Calculations on an O atom (bonded to 3 Ga; 2.60 Å from the defect) at an O vacancy (charge +2; the missing O was bonded to 3 Ga; nearest metals Ga at 2.0 Å, Ga at 2.1 Å, Ga at 2.7 Å, Ga at 3.0 Å and Ga at 3.0 Å) in amorphous-phase Ga2O3 with LAK on r²SCAN geometries (remark: such values missed their lab check; a learned potential made the glass) yield a ¹⁷O quadrupole coupling constant (C_Q) of 4.05 MHz.
Calculations on an O atom (bonded to 4 In at 2.14 to 2.27 Å) in amorphous In-Ga-Zn-O (In:Ga:Zn = 3:1:1) (pristine, quenched model 2) with r²SCAN with semicore states (remark: such values missed their lab check; a learned potential made the glass) yield a ¹⁷O quadrupole coupling constant (C_Q) of 2.92 MHz.
Calculations on an O atom (bonded to 2 In and 1 Ga; 3.68 Å from the defect) at an O vacancy holding two H (charge +2; as one H on metal and a hydroxyl; the missing O was bonded to 1 In and 2 Ga; nearest metals In at 2.0 Å, Ga at 2.2 Å, Ga at 2.2 Å, Ga at 3.2 Å and In at 3.3 Å) in amorphous InGaO_x (In/Ga = 1/1) with DFT (r2SCAN) (remark: such values missed their lab check; a learned potential made the glass; the structure isn't a minimum in HSE06) yield a ¹⁷O quadrupole coupling constant (C_Q) of 4.89 MHz and an electric-field-gradient (EFG) asymmetry η of 0.26.
Calculations on an O atom (bonded to 1 In and 2 Ga; 2.44 Å from the defect) at an O vacancy holding one H (charge +1; as H on metal; the missing O was bonded to 3 In and 1 Ga; nearest metals In at 2.1 Å, Ga at 2.1 Å, In at 2.4 Å, In at 2.6 Å and In at 3.3 Å) in amorphous InGaO_x (In/Ga = 2/1) with DFT (r2SCAN) (remark: such values missed their lab check; a learned potential made the glass) yield a ¹⁷O quadrupole coupling constant (C_Q) of 5.08 MHz and an electric-field-gradient (EFG) asymmetry η of 0.34.
Calculations on an O atom (neighbours In at 2.13 Å (which has 6 O), In at 2.16 Å (4 O), In at 2.20 Å (5 O), In at 2.57 Å (6 O); 2.88 Å from the defect) at an O vacancy holding one H (charge -1; as H on metal; the missing O was bonded to 3 In; nearest metals In at 2.0 Å, In at 2.0 Å, In at 2.2 Å, In at 3.3 Å and In at 3.8 Å) in amorphous InZnO_x (In/Zn = 2/1) with DFT (r2SCAN) (remark: such values missed their lab check; a learned potential made the glass; the structure isn't a minimum in HSE06; it may ionize in a larger cell; metals trap two of the electrons, and in HSE06 such forms are almost never as stable as charge +1; includes a lasting rearrangement of the glass) yield a ¹⁷O quadrupole coupling constant (C_Q) of 2.78 MHz and an electric-field-gradient (EFG) asymmetry η of 0.77.
With LAK on r²SCAN geometries, we obtain for an O atom (bonded to 1 Ga and 2 Zn at 1.85 to 1.90 Å) in amorphous GaZnO_x (Ga/Zn = 2/1) (pristine, quenched model 1) (remark: such values missed their lab check; a learned potential made the glass) a ¹⁷O quadrupole coupling constant (C_Q) of 4.69 MHz.
With DFT (r2SCAN), we obtain for an O atom (bonded to 2 In and 1 Ga; 3.21 Å from the defect) at an O vacancy holding one H (charge +1; as H on metal; the missing O was bonded to 3 In and 1 Zn; nearest metals Zn at 2.0 Å, In at 2.2 Å, In at 2.5 Å, In at 2.5 Å and In at 3.6 Å) in amorphous In-Ga-Zn oxide (In:Ga:Zn = 3:1:2) (remark: such values missed their lab check; a learned potential made the glass) a ¹⁷O quadrupole coupling constant (C_Q) of 5.31 MHz and an electric-field-gradient (EFG) asymmetry η of 0.41.
Calculations on an O atom (bonded to 2 In and 2 Zn at 1.94 to 2.40 Å) in amorphous In-Ga-Zn oxide (In:Ga:Zn = 5:1:3) (defect-free, quenched sample 3) with HSE06 on r²SCAN geometries (remark: such values missed their lab check; a learned potential made the glass) yield a ¹⁷O quadrupole coupling constant (C_Q) of -1.68 MHz.